First-principles data

YAu2Sn (space group Fm-3m), no spin by r2SCAN → enthalpy of formation -0.70 eV/atom
CsSbO3 (space group P-31c, no. 163) by rev-vdW-DF2 → volume 19.0 Å³/atom